Computed values

the reaction Ir(acac)3* + O* → Ir(CH3C(O)CHC(CH2)O)(acac)2* + OH* on Ir(100), acac: acetylacetonate by RPBE//rev-vdW-DF2 (remark: this method puts whole depositions too far uphill) → energy of reaction with all species adsorbed separately -0.31 eV
Ru(C₆H₆)* dissociation to Ru* + C₆H₆* over Al/Ru-terminated RuAl(110) by optB88-vdW//rev-vdW-DF2 (remark: this method puts whole depositions too far uphill) → energy of reaction with all species adsorbed separately 0.67 eV
CH₃CHCH₂* → CH₃CCH₂* + H* step on the (001) face of Al/Cu-terminated η2-CuAl, indexed with b < c < a by r²SCAN+rVV10//rev-vdW-DF2 (remark: not checked against measurements) → energy of reaction with all species adsorbed separately 0.72 eV
reaction AlCpI* → AlI* + (Cp)* on Al-terminated Ni2Al3(10-11) by RPBE//rev-vdW-DF2 (remark: this method puts whole depositions too far uphill) → energy of reaction with all species adsorbed separately -0.83 eV
fluorine-passivated α-Al₂O₃(0001) with 15.3 fluorine atoms per nm², ligand transfer F* + SnCl4 → Cl* + SnFCl3, which hands Cl to a top Al atom (originally bonded to 3 O and 3 F), 1.37 nm² cell by RPBE//r²SCAN+rVV10 (remark: not checked against measurements; a surface atom is also pulled from its site; the product has a lower form) → energy of reaction between the separated reactants and the separated products 2.26 eV, product desorption energy 0.05 eV
CH₃C(O)₂CHC(O)O(a) → CH₃C(O)₂CHCO(a) + O(a) on the Rh(100) facet by RPBE//rev-vdW-DF2 (remark: not checked against measurements) → energy of reaction with all species adsorbed separately -0.05 eV
MoSi₂(110) surface step SiH₂I₂(a) → SiHI₂(a) + H(a) (tetragonal phase, Mo/Si-terminated) by RPBE//rev-vdW-DF2 (remark: not checked against measurements) → energy of reaction with all species adsorbed separately 0.02 eV
otherwise uncovered (110) surface of AlSb, reaction H* + H* → H2(g) (recombinative desorption) at two top atoms that face each other across a trough (Al-H and Sb-H), 1.61 nm² cell by ωB97M-V//r²SCAN+rVV10 (remark: not checked against measurements) → reaction energy with products at infinite separation -0.23 eV, ΔE_rxn (adsorbed products, before desorption) -0.36 eV, desorption energy of the gaseous product 0.14 eV